orthorhombic HfO9SnSr3Zr (No. 38) by MACE-MPA-0 (machine-learned potential) (remark: doubtful: the cell and its end members may not have kept one structure) => energy of mixing from Sr3ZrSn2O9 and Sr3ZrHf2O9 in the Cmmm structure -2.753 meV/atom